Computed values

Calculations on HgK [P-1] with DFT (r2SCAN) yield a N(EF) of 0.36 per eV per atom.
Calculations on Ti8AlSn2 [C2/m] with DFT (r2SCAN) yield a N(EF) of 0.70 per eV per atom.
Calculations on AlIn2Sr8 [Immm] with DFT (r2SCAN) yield a N(EF) of 0.53 per eV per atom.
Calculations on Sr3Mn2Sn7 [Cmmm] with DFT (r2SCAN) yield a N(EF) of 0.36 per eV per atom.
With DFT (r2SCAN), we obtain for Pu [P21/m] a N(EF) of 1.92 per eV per atom.
With DFT (r2SCAN), we obtain for GaNi5As2 [Immm] a N(EF) of 0.68 per eV per atom.
With DFT (r2SCAN), we obtain for AuPd3Ca6 [P21/m] a N(EF) of 0.53 per eV per atom.
With DFT (r2SCAN), we obtain for Zn2Pd4MgLa [R-3m] a N(EF) of 0.47 per eV per atom.
With DFT (r2SCAN), we obtain for Zr3CrS6 [R-3] a N(EF) of 0.28 per eV per atom.
Calculations on Ga3RhSr4 [Pmm2] with DFT (r2SCAN) yield a N(EF) of 0.62 per eV per atom.
Calculations on TaSbS4 [P2/m] with r²SCAN+rVV10 yield a N(EF) of 0.15 per eV per atom.
Calculations on Pt3Si [I4/mcm] with DFT (r2SCAN) yield a N(EF) of 0.19 per eV per atom.
Calculations on Pt3Fe2W [P4/mmm] with DFT (r2SCAN) yield a N(EF) of 0.47 per eV per atom.
With DFT (r2SCAN), we obtain for La2Pt4CuAs3 [P-4m2] a N(EF) of 0.43 per eV per atom.
With r²SCAN+U, we obtain for FeNiZnLaO6 [Cm] a N(EF) of 0.041 per eV per atom.
Calculations on Ti3S [P42/n] with DFT (r2SCAN) yield a N(EF) of 0.71 per eV per atom.